When Cu3 Nb1 Se3 Te1 [#160] is calculated with DFT-r2SCAN, the c_v at 298 K is 0.292 J/g·K. When Lu5 O12 Y3 [#24] is calculated with DFT-r2SCAN, the c_v at 298 K is 0.302 J/g·K. We ran DFT-r2SCAN on Al2 Ba1 Ge1 S6 [#1] and found that its c_v at 298 K is 0.474 J/g·K. We ran DFT-r2SCAN on Sr2ZnS3 [Pnma] and found that its c_v at 298 K is 0.416 J/g·K.